Simulation summary

r2SCAN+rVV10 gives MoCl5 adsorbed on a full inhibitor layer of butanoic acid (bound by nPrCOOH → C4H7O2* + ½ H2; 5.6 per nm²), less one molecule per cell, on clean (100) surface of TiN (1.78 nm² supercell) (remark: not checked against measurements; it binds more strongly between the inhibitors; the adsorbed precursor is ionized, so this holds only at about one per cell) an adsorption energy for molecular (undissociated) adsorption, negative if favorable of -2.16 eV.
rev-vdW-DF2//r2SCAN+rVV10 predicts that the reaction Ta(NtBu)(NMe2)3 → C10H26N4Ta* + H* (by C-H scission; Ta(NtBu)(NMe2)3 = (tert-butylimido)tris(dimethylamido)tantalum) at a full inhibitor layer of butanethiol (bound by BuSH → C4H9S* + ½ H2; 6.1 per nm²), less one molecule per cell, on clean Cu(111) (1.48 nm² supercell) (remark: not checked against measurements; a product has no bond to the surface, and might desorb; a surface atom is drawn up, over an unknown barrier) has a reaction energy to the adsorbed products, relative to the separated reactants of 1.16 eV.
optB88-vdW//r2SCAN+rVV10 gives the reaction O-H* + MoO2Cl2 → O-MoO2Cl* + HCl on Si$_{0.5}$Ge$_{0.5}$(100) surface in which each Si–Ge dimer has OH on Si and H on Ge, with the OH alternating between the two sides of the row (1.22 nm² supercell) (remark: r2SCAN+rVV10 missed its lab check on barriers; one random arrangement of the alloy) an E$_{TS}$ relative to the separated reactants of -0.30 eV.
optB88-vdW//r2SCAN+rVV10 predicts that the reaction [C4H9S]* + SiH(NMe2)3 → NMe2* + [C4H9S]SiH(NMe2)2 (SiH(NMe2)3 = tris(dimethylamino)silane) at a full inhibitor layer of butanethiol (bound by BuSH → C4H9S* + ½ H2; 5.7 per nm²) on clean Ru(0001) (1.57 nm² supercell) (remark: not checked against measurements; from a constrained structure, not a true saddle) has an E$_{TS}$ relative to the separated reactants of 5.85 eV and a reaction barrier from the adsorbed state of 6.57 eV.
transition-state theory on rev-vdW-DF2//r2SCAN+rVV10 gives (2,4-dimethylpentadienyl)(ethylcyclopentadienyl)ruthenium adsorbed on bare cubic TaN(100), distorted (1.54 nm² supercell, gas pressure 10 Pa) (remark: not checked against measurements; crowded by its periodic images; its electronic state is in doubt; the adsorbed molecule has a nearly broken bond; the ideal slab's distortion is peculiar to this cell) a base-10 logarithm of the equilibrium fractional coverage of the intact adsorbate at 250 °C, without reactions of 0.0.
transition-state theory on rev-vdW-DF2//r2SCAN+rVV10 gives tetrakis(dimethylamido)hafnium adsorbed on a full inhibitor layer of 3-hexyne (bound by hexyne + H* → C6H11*; 2.7 per nm²) on amorphous WO3 with 4.1 OH per nm² (a model of tungsten's native oxide) (1.46 nm² cell, gas at 10 Pa) (remark: not checked against measurements; a structure isn't fully relaxed; one patch of a glass that a learned potential made; with estimated vibrations) a base-10 logarithm of the equilibrium fractional coverage of the intact adsorbate at 250 °C, without reactions of -10.7.
transition-state theory on rev-vdW-DF2//r2SCAN+rVV10 predicts that the reaction Ru(chd)(CO)3 → C9H7O3Ru* + H* (by C-H scission; Ru(chd)(CO)3 = tricarbonyl(1,3-cyclohexadiene)ruthenium) on clean Co(0001) (0.84 nm² supercell, gas pressure 10 Pa) (remark: this method missed its lab check on sticking probabilities; a higher saddle may lie on the way; a lower path may exist; with estimated vibrations) has an Arrhenius activation energy of the reaction from the adsorbed state at 250 °C of 0.38 eV, a base-10 logarithm of the unimolecular rate constant from the adsorbed state in s⁻¹ at 250 °C of 10.6, a lg(k$_{rev}$/s⁻¹), T = 250 °C of 10.2 and a log10 of the reaction probability at 250 °C of 0.0.
transition-state theory on optB88-vdW//r2SCAN+rVV10 predicts that methoxo(methyl)bis(methylcyclopentadienyl)hafnium adsorbed on dehydrated a-SiO$_2$ (1.4 free OH nm⁻², strained and exposed Si) (1.45 nm² supercell, gas pressure 10 Pa) (remark: not checked against measurements; one patch of a glass that a learned potential made; the slab has a lower form) has a base-10 logarithm of the equilibrium fractional coverage of the intact adsorbate at 250 °C, without reactions of 0.0.
r2SCAN+rVV10 gives the reaction MoO2Cl2 → MoO2Cl* + Cl* (with one of the surface's O pulled off it and onto the Mo in the product's settled form) on amorphous HfO$_2$ bearing 6.7 fluorine atoms per square nanometer (1.19 nm² supercell) (remark: this method missed its lab check on barriers; one patch of a glass that a learned potential made; the slab has a lower form) an E$_{TS}$ relative to the separated reactants of -0.94 eV.
rev-vdW-DF2//r2SCAN+rVV10 predicts that the reaction Mo(CO)6 → Mo(CO)5* + CO* at a full inhibitor layer of diethyl sulfide (bound by Et2S → C2H5S* + C2H5*; 2.6 per nm²) on clean Mo(110) (1.54 nm² supercell) (remark: not checked against measurements; other bonds change too; the inhibitors move aside, over an unknown barrier) has a reaction energy to the adsorbed products, relative to the separated reactants of -1.91 eV.
transition-state theory on r2SCAN+rVV10 predicts that tricarbonyl(trimethylenemethane)ruthenium adsorbed on GaN(0001) slab in which three of every four top gallium atoms carry OH and the fourth carries H$_2$O (1.05 nm² supercell) (remark: not checked against measurements; the polar slab has an unscreened field; the slab has a lower form) has an Arrhenius desorption activation energy of the intact molecule at 250 °C of 0.42 eV, a log10 of the frequency factor for molecular desorption in s⁻¹ at 250 °C of 17.0, a decadic logarithm of the molecular desorption rate constant in s⁻¹ at 150 °C of 11.9 and a decadic logarithm of the molecular desorption rate constant in s⁻¹ at 250 °C of 12.9.
transition-state theory on optB88-vdW//r2SCAN+rVV10 gives tetrakis(ethylmethylamido)hafnium adsorbed on a-Si$_3$N$_4$ with 4.3 F/nm² and 4.3 NH/nm² (1.16 nm² supercell) (remark: not checked against measurements; crowded by its periodic images; one patch of a glass that a learned potential made; the slab has a lower form) an Arrhenius desorption activation energy of the intact molecule at 250 °C of 1.35 eV, a decadic logarithm of the molecular desorption rate constant in s⁻¹ at 150 °C of 5.4, a decadic logarithm of the molecular desorption rate constant in s⁻¹ at 250 °C of 8.5, a decadic logarithm of the molecular desorption rate constant in s⁻¹ at 350 °C of 10.6 and a decadic logarithm of the molecular desorption rate constant in s⁻¹ at 450 °C of 12.0.
r2SCAN+rVV10 gives the reaction Ru(chd)(CO)2* + H2 → RuH(CO)2(chd·H)* (and then RuC8H10O2 leaves to the gas) on amorphous Ta$_2$O$_5$ surface with 4.7 OH per nm², after dissociative adsorption Ru(chd)(CO)$_3$ → Ru(chd)(CO)$_2$* + CO (1.27 nm² supercell) (remark: one patch of a glass that a learned potential made; the precursor's own reaction is doubtful; the slab has a lower form) a H-C distance of the bond formed in the reaction, in the product geometry of 1.17 Å and a Ru-H distance of the bond formed in the reaction, in the product geometry of 1.66 Å.
transition-state theory on HSE06-D3(BJ)//r2SCAN+rVV10 predicts that tetrakis(dimethylamido)hafnium adsorbed on a full inhibitor layer of aniline (bound by aniline → aniline*; 0.9 per nm²) on amorphous Al2O3 with 7.2 F per nm² (1.11 nm² cell) (remark: not checked against measurements; one patch of a glass that a learned potential made; the slab has a lower form; with estimated vibrations) has an Arrhenius desorption activation energy of the intact molecule at 250 °C of 1.51 eV, a decadic logarithm of the molecular desorption rate constant in s⁻¹ at 150 °C of 3.8, a decadic logarithm of the molecular desorption rate constant in s⁻¹ at 250 °C of 7.2 and a decadic logarithm of the molecular desorption rate constant in s⁻¹ at 350 °C of 9.5.
transition-state theory on r2SCAN+rVV10 predicts that HfCl4 adsorbed on a full inhibitor layer of butanethiol (bound by BuSH + NH2* → C4H9S* + NH3; 3.4 per nm²) on Si(100)-(2×1):NH$_2$,H (one pair per dimer, NH$_2$ confined to one side of the dimer row) (1.18 nm² supercell, gas pressure 10 Pa) (remark: not checked against measurements; with estimated vibrations) has a base-10 logarithm of the equilibrium fractional coverage of the intact adsorbate at 250 °C, without reactions of -4.9.
HSE06-D3(BJ)//r2SCAN+rVV10 predicts that the reaction MoH(C5H5)2* + H2 → MoH2(C5H5)2* + H* (with that H on an atom that held the fragment, and then MoC10H12 leaves to the gas) on a-TiO$_2$ at 4.1 OH nm⁻² with surface-bound O-MoH(C$_5$H$_5$)$_2$* from the Cp2MoH2 + O-H* step with H$_2$ elimination (1.46 nm² supercell) (remark: not checked against measurements; one patch of a glass that a learned potential made) has a reaction energy to the adsorbed products, relative to the separated reactants of -0.98 eV, a reaction energy from the separated reactants to the separated products of 0.51 eV and a by-product desorption energy of 1.49 eV.
transition-state theory on rev-vdW-DF2//r2SCAN+rVV10 predicts that the reaction Mo(cht)(CO)2* + H2 → MoH(cht)(CO)2* + H* (with that H on an atom that held the fragment) on amorphous MoO3 with 4.1 OH per nm² (a model of molybdenum's native oxide), carrying the product of Mo(cht)(CO)3 → Mo(cht)(CO)2* + CO (1.46 nm² cell, gas at 10 Pa) (remark: not checked against measurements; a higher saddle may lie on the way; a lower path may exist; a spin crossing wasn't calculated; one patch of a glass that a learned potential made; the adsorbed and transition states count from slightly different forms of the surface; the precursor's own reaction is doubtful; the product can fall back, so it assumes a further step that takes 1 s; the reference surface relaxed to a lower form; the surface rearranged as it relaxed; with estimated vibrations) has a log10 of the net rate per site in s⁻¹ at 150 °C, for this reaction in the absence of competing ones of -17.2, a log10 of the net rate per site in s⁻¹ at 250 °C, for this reaction in the absence of competing ones of -13.2, a log10 of the net rate per site in s⁻¹ at 350 °C, for this reaction in the absence of competing ones of -11.2 and a log10 of the net rate per site in s⁻¹ at 450 °C, for this reaction in the absence of competing ones of -10.9.
transition-state theory on rev-vdW-DF2//r2SCAN+rVV10 predicts that the reaction Hf(MeCp)2Me2 → C14H19Hf* + H* (by C-H scission; Hf(MeCp)2Me2 = dimethylbis(methylcyclopentadienyl)hafnium) at a full inhibitor layer of aniline (bound by aniline → C6H6N* + ½ H2; 2.7 per nm²), less one molecule per cell, on clean W(110) (1.48 nm² supercell, gas pressure 10 Pa) (remark: not checked against measurements; assumes that the H is carried off; with estimated vibrations) has a log10 of the net rate per site in s⁻¹ at 150 °C, for this reaction in the absence of competing ones of 4.1, a log10 of the net rate per site in s⁻¹ at 250 °C, for this reaction in the absence of competing ones of 3.8 and a log10 of the net rate per site in s⁻¹ at 350 °C, for this reaction in the absence of competing ones of 2.9.
transition-state theory on HSE06-D3(BJ)//r2SCAN+rVV10 gives the reaction O-[C3H9Si]* + Hf(NMe2)4 → O-Hf(NMe2)3* + [C3H9Si]NMe2 (Hf(NMe2)4 = tetrakis(dimethylamido)hafnium) at a full inhibitor layer of (dimethylamino)trimethylsilane (bound by SiMe3(NMe2) + H* → SiC3H9* + C2H7N; 2.5 per nm²), less one molecule per cell, on amorphous Si$_2$N$_2$O slab bearing NH$_2$ (1.7 nm⁻²), OH (3.4 nm⁻²) and NH (3.4 nm⁻²) (1.18 nm² supercell, gas pressure 10 Pa) (remark: not checked against measurements; from a constrained structure, not a true saddle; its edge-sharing tetrahedra may be unusually reactive; one patch of a glass that a learned potential made; the slab has a lower form; with estimated vibrations) a log10 of the net rate per site in s⁻¹ at 150 °C, for this reaction in the absence of competing ones of -27.9, a log10 of the net rate per site in s⁻¹ at 250 °C, for this reaction in the absence of competing ones of -23.9 and a log10 of the net rate per site in s⁻¹ at 350 °C, for this reaction in the absence of competing ones of -21.1.
r2SCAN+rVV10 predicts that the reaction Ru(tmm)(CO)3 → C7H5O3Ru* + H* (by C-H scission; Ru(tmm)(CO)3 = tricarbonyl(trimethylenemethane)ruthenium) at a full inhibitor layer of butylphosphonic acid (bound by BuPO3H2 → PC4H10O3* + ½ H2; 4.8 per nm²), less one molecule per cell, on clean Pt(111) (1.67 nm² supercell) (remark: an unconfirmed saddle; the reference layer relaxed to a lower form) has a r‡(C–H) for the reacting atoms of 1.51 Å, a r‡(H–Pt) for the reacting atoms of 1.65 Å and a r‡(C–Pt) for the reacting atoms of 2.00 Å.
RPBE//r2SCAN+rVV10 predicts that the reaction Hf(MeCp)2Me(OMe) → C14H19HfO* + H* (by C-H scission; Hf(MeCp)2Me(OMe) = methoxo(methyl)bis(methylcyclopentadienyl)hafnium) on clean C54-TiSi$_2$(001) (1.57 nm² supercell) (remark: r2SCAN+rVV10 missed its lab check on barriers; the saddle may be that of another motion; the slab has a lower form) has an E$_{TS}$ relative to the separated reactants of 1.14 eV and a largest step barrier relative to a minimum on the path of 0.76 eV.
optB88-vdW//r2SCAN+rVV10 predicts that the reaction Ge-H* + Si2H6 → Ge-SiH3* + SiH4 on Ge(100)-(2×1) with two H per dimer, one on each dimer atom (1.28 nm² supercell) (remark: not checked against measurements; other bonds change too) has a reaction energy to the adsorbed products, relative to the separated reactants of -0.70 eV, a reaction energy from the separated reactants to the separated products of -0.50 eV and a by-product desorption energy of 0.20 eV.
transition-state theory on rev-vdW-DF2//r2SCAN+rVV10 predicts that the reaction Ru(EtCp)2 → C14H17Ru* + H* (by C-H scission; Ru(EtCp)2 = bis(ethylcyclopentadienyl)ruthenium) at a full inhibitor layer of (dimethylamino)trimethylsilane (bound by SiMe3(NMe2) → SiC5H14N* + ½ H2; 1.9 per nm²) on clean Ir(111) (1.59 nm² supercell, gas pressure 10 Pa) (remark: not checked against measurements; with estimated vibrations) has an Arrhenius activation energy of the reaction from the adsorbed state at 250 °C of 1.33 eV, a base-10 logarithm of the unimolecular rate constant from the adsorbed state in s⁻¹ at 250 °C of -0.8, a lg(k$_{rev}$/s⁻¹), T = 250 °C of 6.9 and a log10 of the reaction probability at 250 °C of -12.8.
transition-state theory on r2SCAN+rVV10 predicts that the reaction Ru(tmm)(CO)3 → Ru(tmm)(CO)2* + CO (Ru(tmm)(CO)3 = tricarbonyl(trimethylenemethane)ruthenium) at a full inhibitor layer of (dimethylamino)trimethylsilane (bound by SiMe3(NMe2) + H* → SiC3H9* + C2H7N; 2.3 per nm²) on hydroxylated rutile SnO$_2$(110) with terminal and bridging OH at 4.7 and 4.7 per nm² respectively (1.29 nm² supercell, gas pressure 10 Pa) (remark: not checked against measurements; from a constrained structure, not a true saddle; sensitive to the slab's thickness; with estimated vibrations) has a log10 of the prefactor of the reaction from the adsorbed state in s⁻¹ at 250 °C of 13.9 and a base-10 logarithm of the unimolecular rate constant from the adsorbed state in s⁻¹ at 250 °C of -30.3.